DFT results

BaMgIn2 [No. 225] by PET-OMAD-S (machine-learned potential) (remark: without LO-TO splitting) -> top zone-centre optical mode 138 cm⁻¹
Rb2KTeH [P4/mmm] by SevenNet-l3i5 (machine-learned potential) (remark: without LO-TO splitting) -> top zone-centre optical mode 681 cm⁻¹
Al8P3As4Sb [No. 6] by DFT-PBEsol (remark: without LO-TO splitting) -> top zone-centre optical mode 438 cm⁻¹
TiWCoCu [No. 47], uniaxial [001] strain of +2% by MACE-MPA-0 (machine-learned potential) (remark: without LO-TO splitting) -> top zone-centre optical mode 264 cm⁻¹
Cu3Au-type PtCu3, external pressure of 3 GPa by DFT-HSE06 (remark: without LO-TO splitting) -> top zone-centre optical mode 234 cm⁻¹
Y2Ga2AlN5 [No. 166], at the lattice parameters of Y2Sc2AlN5 by DFT-HSE06 (remark: without LO-TO splitting) -> top zone-centre optical mode 648 cm⁻¹
Li2HfWO6 [No. 148] by DFT-HSE06 (remark: without LO-TO splitting) -> top zone-centre optical mode 922 cm⁻¹
Zr4CdGa [I422], +2% uniaxial strain along [110], other dimensions held by DFT-PBEsol (remark: without LO-TO splitting) -> top zone-centre optical mode 258 cm⁻¹